Computed values

Calculations on Ba5Nb5O14 [P2/m] with DFT-r2SCAN yield a net spin moment of 0.0 μB per atom.
With DFT-r2SCAN, we obtain for ThGe [Cmcm] a formation enthalpy of -0.8 eV/atom.
With DFT-HSE06, we obtain for ZnMn2TaON3 [Cm] (temperature: 300) a Γ_4ph/Γ_total of heat-carrying modes (300 K, BTE, HSE06) of 10.4 % and a Λ at κ_cum/κL = 0.5 (HSE06 phonon BTE, 300 K) of 67.3 nm.
With r2SCAN+U, we obtain for Hg3CuO4 [C2/c] a volumetric mass density of 9.75 g/cm^3 and an energy relative to competing phases of 38 meV/atom.